DFT-PBEsol predicts that ordered PbS<sub>0.5</sub>Se<sub>0.5</sub> (P-4m2) (remark: doubtful: the gap is so narrow that the bands may be inverted) has an orientationally averaged effective hole mass (harmonic average) of 0.555 m_0.
DFT-PBE gives Li<sub>2</sub>V<sub>4</sub>O<sub>11</sub> (lithium vanadium oxide) (C2/m) (remark: doubtful) an orientationally averaged effective hole mass (harmonic average) of 6.401 m_0.